With HSE, we obtain for oxygen vacancy in amorphous In2O3 (mean of the values at the individual sites) (remark: a learned potential made the glass; not checked against measurements) a lowest single-hop barrier (charge +2, the vacancy moves) of 0.61 eV.

Calculations on an interstitial H2 molecule in amorphous In-Ga-Zn oxide (In:Ga:Zn = 4:1:1) (averaged over void-adjacent sites) with DD-PBE0 (remark: a learned potential made the glass; not checked against measurements) yield a lowest single-hop barrier (charge 0, from H2 to one H on metal and a hydroxyl) of 0.53 eV and a lowest single-hop barrier (charge 0, H2 moves to another place) of 0.95 eV.

With HSE, we obtain for V_O defect in amorphous In-Ga-Zn oxide, In/Ga/Zn = 1/3/6 (average of 3 sites, O surrounded by 1 In + 3 Zn) (remark: a learned potential made the glass; not checked against measurements) a lowest single-hop barrier (charge +2, the vacancy moves) of 0.79 eV.

With HSE, we obtain for H interstitial in an amorphous In-Zn mixed oxide (In:Zn = 5:1 by moles of metal) (mean over 16 sites with 3 In around the hydroxyl's O) (remark: a learned potential made the glass; not checked against measurements) a lowest single-hop barrier (charge +1, the proton moves to another O) of 0.67 eV.

Calculations on one H atom captured in an O vacancy in a-InGaZnO_x (In:Ga:Zn = 1:1:2) (mean of the values at the individual sites) with HISS (remark: a learned potential made the glass; not checked against measurements) yield a lowest single-hop barrier (charge +1, from H on metal to a hydroxyl) of 1.44 eV and a lowest single-hop barrier (charge +1, H moves among the metals) of 1.90 eV.

With HISS, we obtain for an O vacancy holding one H in amorphous In-Ga-Zn oxide (In:Ga:Zn = 1:1:4) (mean over sites) (remark: a learned potential made the glass; not checked against measurements; in r2SCAN it would probably ionise first at some sites) a lowest single-hop barrier (charge +1, from H on metal to a hydroxyl) of 1.65 eV and a lowest single-hop barrier (charge +1, H moves among the metals) of 1.94 eV.

With r²SCAN, we obtain for H interstitial in an amorphous In-Ga mixed oxide (In:Ga = 2:1 by moles of metal) (mean of the values at the individual sites) (remark: a learned potential made the glass; not checked against measurements; in r2SCAN it would probably ionise first at some sites) a lowest single-hop barrier (charge -1, H moves among the metals) of 0.81 eV.

With HSE, we obtain for an O vacancy in amorphous In-Ga-Zn oxide (In:Ga:Zn = 2:1:3) (mean over sites) (remark: a learned potential made the glass; not checked against measurements) a lowest single-hop barrier (charge +2, the vacancy moves) of 0.55 eV.

With HSE06 (relaxed in HSE06), we obtain for one H atom captured in an O vacancy in a-InGaZnO_x (In:Ga:Zn = 5:1:3) (mean of the values at the individual sites) (remark: a learned potential made the glass; not checked against measurements; in r2SCAN it would probably ionise first at some sites) a lowest single-hop barrier (charge +1, H moves among the metals) of 1.79 eV and a lowest single-hop barrier (charge +1, from H on metal to a hydroxyl) of 1.32 eV.

Calculations on interstitial H in amorphous InGaZnO4 (cooling rate of 270 × 10¹² K/s) (average of 6 sites where the hydroxyl oxygen has 2 In and 1 Zn neighbors) with HSE (remark: a learned potential made the glass; not checked against measurements) yield a lowest single-hop barrier (charge +1, the proton moves to another O) of 0.65 eV.

Calculations on a V_O filled by one H in amorphous In-Zn-O, In:Zn = 1:1 (mean of the values at the individual sites) with HSE06 (relaxed in HSE06) (remark: a learned potential made the glass; not checked against measurements; only 9 of 21 sites gave a value; in r2SCAN it would probably ionise first at some sites) yield a lowest single-hop barrier (charge +1, H moves among the metals) of 1.39 eV.

With r²SCAN, we obtain for two H sitting in one O vacancy of amorphous In-Ga-Zn oxide having In:Ga:Zn = 2:3:1 (mean of the values at the individual sites) (remark: a learned potential made the glass; not checked against measurements; in r2SCAN it would probably ionise first at some sites) a lowest single-hop barrier (charge 0, H moves among the metals) of 0.98 eV.